r2SCAN+rVV10 run on Na₂Si₂O₅ in the amorphous state, reaction Na-O + NH3 → Na-NH2 + H-O of one molecule with one Na-O bond, single Na–O bond (2.2 Å) chosen for low TS and product energies, attacked Na with 3 O neighbours, leaving O with 1 Si and 2 Na neighbours at angles of 87° and 145° to the bond (remark: this method missed its lab check on reaction energies; a learned potential made the glass; other bonds change too; the search is unsure in glasses with a metal; includes a lasting rearrangement of the glass) finished: free energy change of the reaction at 25 °C with every gaseous species at 1 bar = 0.72 eV, free energy change of the reaction at 400 °C with every gaseous species at 1 bar = 1.27 eV, free energy change of the reaction at 900 °C with every gaseous species at 1 bar = 1.96 eV
r2SCAN+rVV10 run on a-Si:H with 10 at.% H (H₁₂Si₁₀₈ model), reaction Si-Si + CH3OH → Si-OCH3 + H-Si of one molecule with one Si-Si bond, representative site, Si–Si bond 2.29 Å, attacked Si bound to 2 H and 2 Si, leaving Si bound to 4 Si at 101°, 103° and 132° to the bond (remark: this method missed its lab check on reaction energies; a learned potential made the glass; other bonds change too; some cells of the glass have a lower form; the attacked bond doesn't fully break) finished: free energy change of the reaction at 25 °C with every gaseous species at 1 bar = 2.29 eV, free energy change of the reaction at 400 °C with every gaseous species at 1 bar = 3.01 eV, free energy change of the reaction at 900 °C with every gaseous species at 1 bar = 3.92 eV
r2SCAN+rVV10 run on borophosphosilicate glass (Si₂₈B₆P₄O₇₅, B:P:Si = 3:2:14), reaction P-O + CH3OH → P-OCH3 + H-O of one molecule with one P-O bond, attack on P in one PO4 unit, breaking a representative 1.59 Å bond to the O that bridges 1 P and 1 Si at 129° (remark: this method missed its lab check on reaction energies; the glass is a bond-switching model) finished: free energy change of the reaction at 25 °C with every gaseous species at 1 bar = 0.59 eV, free energy change of the reaction at 400 °C with every gaseous species at 1 bar = 1.28 eV, free energy change of the reaction at 900 °C with every gaseous species at 1 bar = 2.13 eV
r2SCAN+rVV10 run on a-BN with sp² hybridization, reaction B-N + HCl → B-Cl + H-N of one molecule with one B-N bond, attack on B bonded to 3 N, cleaving one typical 1.47 Å bond to N that links 3 B, at 110° and 122° to that bond (remark: this method missed its lab check on reaction energies; the glass is a bond-switching model; the molecule splits at another bond first) finished: free energy change of the reaction at 25 °C with every gaseous species at 1 bar = 0.43 eV, free energy change of the reaction at 400 °C with every gaseous species at 1 bar = 1.00 eV, free energy change of the reaction at 900 °C with every gaseous species at 1 bar = 1.72 eV
r2SCAN+rVV10 run on amorphous GeSe, reaction Ge-Ge + NH3 → Ge-NH2 + H-Ge of one molecule with one Ge-Ge bond, at one 2.6 Å bond picked as typical, with the attacked Ge bonded to 3 Se and 1 Ge, and the leaving Ge to 2 Se and 1 Ge at angles of 94° and 103° to the bond (remark: this method missed its lab check on reaction energies; a learned potential made the glass; the attacked bond doesn't fully break) finished: free energy change of the reaction at 25 °C with every gaseous species at 1 bar = 1.99 eV, free energy change of the reaction at 400 °C with every gaseous species at 1 bar = 2.60 eV, free energy change of the reaction at 900 °C with every gaseous species at 1 bar = 3.35 eV
r2SCAN+rVV10 run on Al₂SiO₅ in the amorphous state, reaction Si-O + HCl → Si-Cl + H-O of one molecule with one Si-O bond, attack on Si in one SiO4 unit, breaking a representative 1.59 Å bond to the O that bridges 1 Si and 1 Al at 143° (remark: this method missed its lab check on reaction energies; a learned potential made the glass; the search is unsure in glasses with a metal; the molecule splits at another bond first) finished: free energy change of the reaction at 25 °C with every gaseous species at 1 bar = 1.98 eV, free energy change of the reaction at 400 °C with every gaseous species at 1 bar = 2.55 eV, free energy change of the reaction at 900 °C with every gaseous species at 1 bar = 3.29 eV
r2SCAN+rVV10 run on amorphous GeS2, reaction S-S + HCl → S-Cl + H-S of one molecule with one S-S bond, at one 2.06 Å bond picked as typical, with the attacked S bonded to 1 S and 1 Ge, and the leaving S to 1 S and 1 Ge at an angle of 100° to the bond (remark: this method missed its lab check on reaction energies; a learned potential made the glass; the molecule splits at another bond first) finished: free energy change of the reaction at 25 °C with every gaseous species at 1 bar = 1.27 eV, free energy change of the reaction at 400 °C with every gaseous species at 1 bar = 1.83 eV, free energy change of the reaction at 900 °C with every gaseous species at 1 bar = 2.54 eV
r2SCAN+rVV10 run on La₂Si₂O₇ in the amorphous state, reaction La-O + CH3OH → La-OCH3 + H-O of one molecule with one La-O bond, for one 2.36 Å bond chosen for a low-energy transition state, attacked La bonded to 6 O, leaving O bonded to 1 Si and 2 La at 101° and 165° to that bond (remark: this method missed its lab check on reaction energies; a learned potential made the glass; other bonds change too; the search is unsure in glasses with a metal) finished: free energy change of the reaction at 25 °C with every gaseous species at 1 bar = -0.07 eV, free energy change of the reaction at 400 °C with every gaseous species at 1 bar = 0.68 eV, free energy change of the reaction at 900 °C with every gaseous species at 1 bar = 1.64 eV
r2SCAN+rVV10 run on La₂O₃ in the amorphous state, reaction La-O + NH3 → La-NH2 + H-O of one molecule with one La-O bond, at one 3.6 Å bond picked for a low transition state and for a low product, with the attacked La bonded to 6 O, and the leaving O to 4 La at angles of 75°, 89°, 133° and 148° to the bond (remark: this method missed its lab check on reaction energies; a learned potential made the glass; other bonds change too; the search is unsure in glasses with a metal; the molecule falls apart with no barrier; the attacked bond doesn't fully break; counted from a lower form of the glass) finished: free energy change of the reaction at 25 °C with every gaseous species at 1 bar = -0.42 eV, free energy change of the reaction at 400 °C with every gaseous species at 1 bar = 0.21 eV, free energy change of the reaction at 900 °C with every gaseous species at 1 bar = 0.99 eV
r2SCAN+rVV10 run on Zr₂Al₂O₇ in the amorphous state, reaction Al-O + H2 → Al-H + H-O of one molecule with one Al-O bond, for cleavage of one typical Al–O bond of length 1.73 Å, Al center bound to 4 O, departing O bound to 2 Al and 1 Zr, angles at O of 117° and 130° to the bond (remark: this method missed its lab check on reaction energies; a learned potential made the glass; the search is unsure in glasses with a metal; the attacked bond doesn't fully break) finished: free energy change of the reaction at 25 °C with every gaseous species at 1 bar = 1.74 eV, free energy change of the reaction at 400 °C with every gaseous species at 1 bar = 2.23 eV, free energy change of the reaction at 900 °C with every gaseous species at 1 bar = 2.89 eV
r2SCAN+rVV10 run on SnO₂ in the amorphous state, reaction Sn-O + CH3OH → Sn-OCH3 + H-O of one molecule with one Sn-O bond, attack on Sn bonded to 6 O, cleaving one typical 2.28 Å bond to O that links 3 Sn, at 100° and 136° to that bond (remark: this method missed its lab check on reaction energies; a learned potential made the glass; other bonds change too; the search is unsure in glasses with a metal; the molecule falls apart with no barrier) finished: free energy change of the reaction at 25 °C with every gaseous species at 1 bar = 4.17 eV, free energy change of the reaction at 400 °C with every gaseous species at 1 bar = 4.99 eV, free energy change of the reaction at 900 °C with every gaseous species at 1 bar = 6.06 eV
r2SCAN+rVV10 run on ZnSnO₃ in the amorphous state, reaction Sn-O + H2 → Sn-H + H-O of one molecule with one Sn-O bond, for cleavage of one typical Sn–O bond of length 2 Å, Sn center bound to 5 O, departing O bound to 2 Sn and 1 Zn, angles at O of 126° and 132° to the bond (remark: this method missed its lab check on reaction energies; a learned potential made the glass; the search is unsure in glasses with a metal; reducing the cations instead may be far more favourable; the attacked bond doesn't fully break) finished: free energy change of the reaction at 25 °C with every gaseous species at 1 bar = 1.51 eV, free energy change of the reaction at 400 °C with every gaseous species at 1 bar = 2.01 eV, free energy change of the reaction at 900 °C with every gaseous species at 1 bar = 2.69 eV